- bare cubic TaN(100), distorted, reaction Hf(NMe2)4 → Hf(NMe2)3* + NMe2* (Hf(NMe2)4 = tetrakis(dimethylamido)hafnium) at a full inhibitor layer of ethanol (bound by EtOH → C2H5O* + ½ H2; 7.8 per nm²), less one molecule per cell,, 1.54 nm² cell, gas at 10 Pa: transition-state theory on r2SCAN+rVV10 (remark: not checked against measurements; a structure isn't fully relaxed; from a constrained structure, not a true saddle; its electronic state is in doubt; the final products' energy is unknown; the ideal slab's distortion is peculiar to this cell; the inhibitors move aside, over an unknown barrier; with estimated vibrations) log10 of the net turnover frequency in s⁻¹ at 150 °C, neglecting competing reactions -45.2, log10 of the net turnover frequency in s⁻¹ at 250 °C, neglecting competing reactions -37.9, log10 of the net turnover frequency in s⁻¹ at 350 °C, neglecting competing reactions -32.9
- AlN(0001) surface (3/4 ML NH$_2$ + 1/4 ML NH$_3$ atop Al) bearing N-MoOF$_3$* formed from N-H* and MoOF$_4$ with release of HF, reaction MoOF3* + H2 → MoHF3(OH)*, at a gas pressure of 10 Pa, in a 1.00 nm² simulation cell: transition-state theory on ωB97M-V//r2SCAN+rVV10 (remark: not checked against measurements; the adsorbed and transition states count from slightly different forms of the surface; the polar slab has an unscreened field; the precursor's own reaction is doubtful; the product can fall back, so it assumes a further step that takes 1 s; the reference surface relaxed to a lower form; with estimated vibrations) log10 of the net turnover frequency in s⁻¹ at 150 °C, neglecting competing reactions -20.8, log10 of the net turnover frequency in s⁻¹ at 250 °C, neglecting competing reactions -18.6, log10 of the net turnover frequency in s⁻¹ at 350 °C, neglecting competing reactions -17.5, log10 of the net turnover frequency in s⁻¹ at 450 °C, neglecting competing reactions -16.8